Computed values

At the r²SCAN, for the best-conducting or the mean polarisation level, the Ba-Zn compound BaZn₁₃ (Fm-3c, No. 226) (remark: above a zero of ε1 at 0.47 eV that is too damped to count) shows an energy ħω_pl of the lowest plasma resonance (highest-conductivity or mean polarisation) of 11.14 eV. According to r²SCAN, for the best-conducting or the mean polarisation, Sr3SnN (Pm-3m) has an energy ħω_pl of the lowest plasma resonance (highest-conductivity or mean polarisation) of 1.57 eV. At the r²SCAN+rVV10, for the best-conducting or the mean polarisation level, NaLi₄Sb₄ (sodium lithium antimonide) (Immm, No. 71) shows an energy ħω_pl of the lowest plasma resonance (highest-conductivity or mean polarisation) of 3.47 eV. According to r²SCAN+rVV10, for the best-conducting or the mean polarisation, NaInTa2S4 (R-3m) (remark: above a zero of ε1 at 1.48 eV that is too damped to count) has an energy ħω_pl of the lowest plasma resonance (highest-conductivity or mean polarisation) of 20.12 eV. At the r²SCAN, for the best-conducting or the mean polarisation level, Hg₃Se (mercury selenide) (P4/mmm, No. 123) (wavelength: 633, thickness: 10) shows an energy ħω_pl of the lowest plasma resonance (highest-conductivity or mean polarisation) of 7.58 eV. According to r²SCAN, for the best-conducting or the mean polarisation, the Mg-Pd-Sn compound MgPdSn (P-62m, No. 189) (remark: above a zero of ε1 at 1.26 eV that is too damped to count) has an energy ħω_pl of the lowest plasma resonance (highest-conductivity or mean polarisation) of 13.72 eV. At the PBEsol, for the best-conducting or the mean polarisation level, NiAs-type PtSb (P6₃/mmc, No. 194) (wavelength: 1064, thickness: 10) (remark: above a zero of ε1 at 3.31 eV that is too damped to count) shows an energy ħω_pl of the lowest plasma resonance (highest-conductivity or mean polarisation) of 16.90 eV. At the PBE, for the best-conducting or the mean polarisation level, the Ca-Au compound CaAu₂ (I4/mmm, No. 139) (wavelength: 633, thickness: 10) shows an energy ħω_pl of the lowest plasma resonance (highest-conductivity or mean polarisation) of 2.79 eV. At the r²SCAN+rVV10, for the best-conducting or the mean polarisation level, Ba₂Zn₂Sb₃ (barium zinc antimonide) (I4/mmm, No. 139) (remark: above a zero of ε1 at 1.21 eV that is too damped to count) shows an energy ħω_pl of the lowest plasma resonance (highest-conductivity or mean polarisation) of 11.50 eV. At the r²SCAN, for the best-conducting or the mean polarisation level, MgCu4Sn (F-43m) (remark: above a zero of ε1 at 0.58 eV that is too damped to count) shows an energy ħω_pl of the lowest plasma resonance (highest-conductivity or mean polarisation) of 13.67 eV. According to PBEsol, for the best-conducting or the mean polarisation, the Ba-Hg-Tl compound BaHg₂Tl₂ (P4/nmm, No. 129) (wavelength: 532, thickness: 10) has an energy ħω_pl of the lowest plasma resonance (highest-conductivity or mean polarisation) of 8.32 eV. At the r²SCAN+rVV10, for the best-conducting or the mean polarisation level, Th₂O₂Te₃ (P4mm, No. 99) shows an energy ħω_pl of the lowest plasma resonance (highest-conductivity or mean polarisation) of 15.09 eV.